Simulation summary

Al vacancy on Al/Nb-terminated D022 Al3Nb(112), ideal bulk termination
functional: DFT-PBEsol
remark: the same calculation in r2SCAN missed its lab check on pure metals' adatoms; its lowest form is Nb vacancy plus Nb on Al's site
migration barrier (along [11-1]): 1.65 eV
activation energy of diffusion, formation plus migration (along [11-1], stoichiometric crystal at 300 °C): 3.11 eV
migration barrier counted from the lowest metastable state on its path (along [11-1]): 1.14 eV
migration barrier (across [11-1]): 1.29 eV
activation energy of diffusion, formation plus migration (across [11-1], stoichiometric crystal at 300 °C): 2.75 eV
migration barrier counted from the lowest metastable state on its path (across [11-1]): 0.77 eV

Al-site vacancy at the Al-terminated surface of the CsCl-type NiAl(111) slab, unreconstructed, termination with the lowest surface energy
functional: RPBE
remark: the same calculation in r2SCAN missed its lab check on pure metals' adatoms; this ideal face wouldn't be stable in equilibrium
migration barrier: 1.07 eV
activation energy of diffusion, formation plus migration (stoichiometric crystal at 300 °C): 1.35 eV

surface Si vacancy on C40-NbSi2(11-20) with Nb/Si termination, unreconstructed, termination with the lowest surface energy
functional: DFT-r2SCAN
remark: this method missed its lab check on pure metals' adatoms; its lowest form is Si vacancy plus Si on Nb's site plus Nb on Si's site; a lower path may exist; this ideal face wouldn't be stable in equilibrium
migration barrier (across [001]): 1.55 eV
activation energy of diffusion, formation plus migration (across [001], stoichiometric crystal at 300 °C): 2.73 eV
migration barrier counted from the lowest metastable state on its path (across [001]): 1.22 eV

Ni [Fm-3m], Al migration by the vacancy mechanism, path: the lowest for long-range travel, on Ni's site, paired with a vacancy of Ni
functional: DFT-PBEsol
migration barrier: 1.24 eV

Mo [Im-3m], Mo diffusion via vacancies, native-atom diffusion, not impurity diffusion
functional: RPBE on r2SCAN geometries
remark: not checked against measurements
migration barrier (in all three dimensions): 1.19 eV

ScAl3 [Pm-3m], vacancy-mediated migration of Mo, occupying the Al lattice site, associated with a missing Al atom
functional: optB86b-vdW on r2SCAN geometries
remark: not checked against measurements; activation energies built on it missed their lab check
migration barrier (in all three dimensions): 1.89 eV
top of the highest hop in which the guest moves (above the lowest guest-vacancy pair): 1.89 eV

diffusion of the N vacancy along the (0001) twin boundary in WC-type TaN
functional: DFT-r2SCAN
remark: not checked against measurements
migration barrier (along [11-20]): 4.20 eV
migration barrier (along [-1100]): 4.20 eV
migration barrier in the easiest direction minus the bulk's: -0.11 eV
migration barrier in the easiest direction minus the bulk's, plus the segregation energy: -1.88 eV

the Cu adatom on fcc Cu(311), in a larger cell of 165 sites, ideal cut
functional: DFT-PBEsol
remark: the same calculation in r2SCAN missed its lab check
migration barrier (along [0-11]): 0.35 eV
migration barrier (across [0-11]): 1.00 eV

PdAl [P213], interstitial Al
functional: DFT-r2SCAN
remark: this method missed its lab check on diffusion in compounds; its lowest form is Al on Pd's site plus Pd interstitial
migration barrier: 0.13 eV
activation energy of diffusion, formation plus migration (stoichiometric crystal at 300 °C): 3.88 eV

Ir [Fm-3m], vacancy-mediated migration of Fe, occupying the Ir lattice site, associated with a missing Ir atom
functional: RPBE on r2SCAN geometries
remark: not checked against measurements
migration barrier (in all three dimensions): 2.24 eV
top of the highest hop in which the guest moves (above the lowest guest-vacancy pair): 1.27 eV
solute-vacancy binding energy (positive if they attract): -0.06 eV

surface Al vacancy on Al-terminated Al4Ca(112) (I4/mmm phase), unreconstructed, termination with the lowest surface energy
functional: DFT-PBEsol
remark: the same calculation in r2SCAN missed its lab check on pure metals' adatoms
migration barrier (along [-110]): 0.73 eV
activation energy of diffusion, formation plus migration (along [-110], stoichiometric crystal at 300 °C): 1.52 eV

TiC [Fm-3m], Si migration by the vacancy mechanism, on Ti's site, paired with a vacancy of Ti
functional: RPBE on r2SCAN geometries
remark: not checked against measurements; an upper bound; a lower path may be missing; activation energies built on it missed their lab check
migration barrier (in all three dimensions): 4.63 eV
top of the highest hop in which the guest moves (above the lowest guest-vacancy pair): 3.65 eV

diffusion of the Ti self-interstitial along the (011) twin boundary in C54 TiSi2, with a the shortest axis and c the longest
functional: DFT-PBEsol
remark: not checked against measurements; a path might leave an antisite behind
migration barrier (along [100]): 2.46 eV
migration barrier (along [01-1]): 1.07 eV
migration barrier in the easiest direction minus the bulk's: -0.02 eV
migration barrier in the easiest direction minus the bulk's, plus the segregation energy: -1.87 eV

monoclinic HfO2 [P21/c], Fe migration by the interstitial mechanism, path: the lowest for long-range travel within one plane, charge 0
functional: DFT-r2SCAN
remark: not checked against measurements
migration barrier: 2.36 eV
migration volume (positive if pressure raises the barrier): 6.8 Å³

ZnO, migration of the Cr interstitial, path: the lowest for long-range travel within one plane, charge +3
functional: DFT-PBEsol
remark: not checked against measurements
migration barrier: 1.03 eV
migration volume (positive if pressure raises the barrier): 8.0 Å³

diffusion of the Ir vacancy along the Σ5 (310)[001] symmetric tilt grain boundary in CsCl-type IrAl
functional: RPBE
remark: not checked against measurements
migration barrier (along [001]): 2.47 eV
migration barrier (along [1-30]): 3.23 eV
migration barrier in the easiest direction minus the bulk's: -1.77 eV
migration barrier in the easiest direction minus the bulk's, plus the segregation energy: -1.25 eV